{"formula": "GaAs", "case": "Pt_i defect, neutral", "xc": "r²SCAN", "remark": "rough, as an atom is too loosely held to be harmonic", "on-site force constant of Pt along the softest direction [eV/Å²]": 2.1, "middle eigenvalue of the on-site force-constant matrix of Pt [eV/Å²]": 6.9, "on-site IFC of Pt (stiffest axis) [eV/Å²]": 6.9}